DFT results

With r²SCAN, we obtain for F6 K2 Ti1 [P3̄m1] a highest lattice vibrational frequency of 678 1/cm, a highest zone-center longitudinal optical phonon frequency of 678 1/cm, a first moment of the normalized phonon density of states of 252 1/cm, a Debye temperature θD from the average phonon frequency of 483 K, a widest phononic band gap of 145 1/cm and a zero-point energy (ZPE) of 46.8 meV atom⁻¹.
Experimentally, As2S3 (amorphous) has a Debye temperature of 165 K (low-temperature limit). Calculations on orpiment (As₂S₃) [P2₁/c] with r2SCAN+rVV10 yield a highest lattice vibrational frequency of 399 1/cm, a first moment of the normalized phonon density of states of 209 1/cm, a Debye temperature θD from the average phonon frequency of 401 K, a widest phononic band gap of 73 1/cm, a zero-point energy (ZPE) of 38.8 meV atom⁻¹ and a heat capacity per unit mass at constant volume and 298 K of 0.457 J/(g K).
With r²SCAN, we obtain for LiCa3RuO6 [R-3c] a highest lattice vibrational frequency of 717 1/cm, a first moment of the normalized phonon density of states of 326 1/cm, a Debye temperature θD from the average phonon frequency of 625 K, a widest phononic band gap of 85 1/cm, a zero-point energy (ZPE) of 60.6 meV atom⁻¹ and a heat capacity per unit mass at constant volume and 298 K of 0.677 J/(g K).
With r²SCAN, we obtain for NaSr3Be3(BO3)3F4 [R3m] a highest lattice vibrational frequency of 1385 1/cm, a highest zone-center longitudinal optical phonon frequency of 1385 1/cm, a first moment of the normalized phonon density of states of 488 1/cm, a Debye temperature θD from the average phonon frequency of 936 K, a widest phononic band gap of 216 1/cm and a zero-point energy (ZPE) of 90.7 meV atom⁻¹.